DFT results

r2SCAN predicts that an O atom (bonded to 1 In, 2 Ga and 1 Zn at 1.87 to 2.30 Å) in amorphous In-Ga-Zn oxide (In:Ga:Zn = 2:2:1) (defect-free, quenched sample 3) (remark: such values missed their lab check; a learned potential made the glass) has a ¹⁷O quadrupole coupling constant (C_Q) of -2.63 MHz and an EFG asymmetry parameter η of 0.57.
r²SCAN + Boltzmann transport with a constant mean free path gives La$_{2}$RhSi$_{3}$ (P6/mmm) (r2SCAN-relaxed structure) (remark: not checked against measurements) an orbital magnetoresistance with the field perpendicular to the current (three-axis average, field × mean free path = 100 T nm) of 4.5 %, an orbital magnetoresistance with the field perpendicular to the current (three-axis average, field × mean free path = 1000 T nm) of 94 %, a relative resistivity change from orbital motion in a longitudinal magnetic field, averaged over three axes at Bℓ = 100 T nm of 2.6 % and a relative resistivity change from orbital motion in a longitudinal magnetic field, averaged over three axes at Bℓ = 1000 T nm of 34 %.
r²SCAN with spin–orbit coupling gives NbOsTe$_{4}$ (Pmn2$_{1}$) (crystal structure from r²SCAN, cell edges a, b, c in order of increasing length) (remark: without dispersion, so weakly bound layers or chains may lie too far apart) a specific Sharvin conductance, (111) plane of 0.199 ×10¹⁵ S/m².
DLPNO-CCSD(T)/CBS//B3LYP-D4 plus ωB97M-V/SMD solvation predicts that HF$_{2}$⁻-mediated Si–N bond breaking in the SiH(OH)$_{2}$-NHSiH$_{3}$ cluster model of silicon nitride in water (3 additional explicit water molecules, 1 M etchant, associative pathway, not the lowest path found) (remark: this method missed its lab check; ωB97M-V's Si-N barriers are far below those from measured etch rates) has an effective activation Gibbs energy at 25 °C (maximum rise above the lowest preceding minimum, reactants included) of 71.2 kJ/mol.
scalar-relativistic r²SCAN predicts that the isolated neutral Mg–S diatomic system (minimum-energy electronic state among those found) has a HOMO energy at 1.5 Å of -6.04 eV, a HOMO energy at 1.6 Å of -5.98 eV, a HOMO energy at 1.8 Å of -5.47 eV and a HOMO energy at 2 Å of -5.16 eV.
RPBE predicts that a single Ru adatom on Cu(111) with Ga in a quarter of its top layer (remark: not checked against measurements; the added element's arrangement is assumed) has a minimum activation energy for surface diffusion by hopping of 0.106 eV and an E$_{a}$ for exchange with a surface atom of 0.456 eV.
HSE06 on r²SCAN geometries gives an O atom (bonded to 2 In and 1 Ga; 2.18 Å from the defect) at interstitial H (charge -1; as a hydroxyl; nearest metals In at 2.5 Å, Ga at 2.6 Å, Ga at 2.7 Å, In at 2.8 Å and Ga at 2.9 Å) in a-InGaZnO$_{4}$ (remark: such values missed their lab check; a learned potential made the glass; metals trap two of the electrons, and in HSE06 such forms are almost never as stable as charge +1) a ¹⁷O quadrupole coupling constant (C_Q) of 5.58 MHz.
r²SCAN+rVV10 predicts that monoclinic (P21/c) ZrO$_{2}$ with La on 12.5% of cation sites and F on 6.25% of anion sites (cell and ions relaxed to zero stress, single Zr$_{28}$La$_{4}$O$_{60}$F$_{4}$ SQS cell) (remark: not checked against measurements) has a B$_{VRH}$ of 185 GPa and a VRH shear modulus of 78 GPa.
harmonic transition-state theory on rev-vdW-DF2 predicts that the reaction SiHCl2* → SiHCl* + Cl* on Rh(211) (remark: this method missed its lab check on barriers) has a log10 of the forward rate constant in s⁻¹ at 200 °C of 12.2, a log10 of the forward rate constant in s⁻¹ at 300 °C of 12.2, a log10 of the forward rate constant in s⁻¹ at 400 °C of 12.2 and a log10 of the reverse rate constant in s⁻¹ at 300 °C, per site at unit coverages of 4.1.
r2SCAN predicts that cleavage through a sheet of Ge on Si sites in the (100) plane of Si (Fd-3m) (1.69 Ge per nm² or 1 per 4 primitive cells of the plane, neutral cell, cut between atomic planes 1.36 Å apart) (remark: not checked against measurements) has a change in rigid work of separation per Ge atom relative to the pure crystal of -0.59 eV, an ideal cleavage strength (rigid separation) of 32.7 GPa and a relative change in cohesive strength (peak traction) vs. the pure crystal of -3.1 %.
r²SCAN on r²SCAN+rVV10 geometries gives 2H-WS2 (P63/mmc) with As on 6.25% of the S sites (2.3×10²¹ cm⁻³) (bulk layered crystal, periodic array of neutral dopants, at the undoped r2SCAN+rVV10 lattice, no spin-orbit coupling) (remark: the same calculation in HSE06 missed its lab check) a theoretical change in E$_{g}$ with doping (host-like valence edge to host-like conduction edge) of -0.151 eV.
transition-state theory on HSE06-D3(BJ)//r²SCAN+rVV10 with a ωB97M-V cluster correction gives the etch step (*O)SiF3 + NH3(g) → *OH + SiF3(NH2)(g) (NH3 breaking the last Si-O back bond; once the site has reacted with 1 HF) on (0001) face of alpha-quartz SiO$_{2}$ bearing 9.7 geminal silanols per square nanometer (cell area 1.44 nm²) (remark: r2SCAN+rVV10 missed its lab check on barriers; a higher saddle may lie on the way; the products lie above the transition state) a log10 of the reaction rate per free site in s⁻¹ from the gas phase at 1 Torr and 250 °C of -4.7, a log10 of the reaction rate per free site in s⁻¹ from the gas phase at 1 Torr and 600 °C of -1.9, a log10 of the forward rate constant (s⁻¹) at 25 °C, starting from the adsorbed reactant of -11.2, a log10 of the forward rate constant (s⁻¹) at 250 °C, starting from the adsorbed reactant of -1.2 and a log10 of the forward rate constant (s⁻¹) at 600 °C, starting from the adsorbed reactant of 4.1.